Computed values

At the vdW-DF-C09 level, CoSe (space group P63/mmc) (at 8 GPa) shows a density of states N(E) averaged over approximately E_F ± 0.2 eV of 0.948 states/eV per atom and an average Fermi velocity of 3.160 10⁵ m/s. According to AM05, RuCoAl2 (space group P4/mmm) has a density of states N(E) averaged over approximately E_F ± 0.2 eV of 0.598 states/eV per atom and an average Fermi velocity of 3.700 10⁵ m/s. According to DFT (PBEsol), Ti4WC5 (titanium tungsten carbide) (space group R-3m) (-1% [0001] uniaxial strain) has a density of states N(E) averaged over approximately E_F ± 0.2 eV of 0.254 states/eV per atom, an E_strained − E_unstrained of 1.538 meV per atom and an applied uniaxial stress (σ > 0 for tension) of -4.638 GPa. According to DFT (PBE), CuInOTe (space group Pmm2) (lattice fixed to that of ScCuOTe) (remark: doubtful) has a density of states N(E) averaged over approximately E_F ± 0.2 eV of 0.281 states/eV per atom.